{"compound": "Cu2MgSiSe4", "space_group": "I-4", "method": "DFT-HSE06", "computed band gap [eV]": 2.20}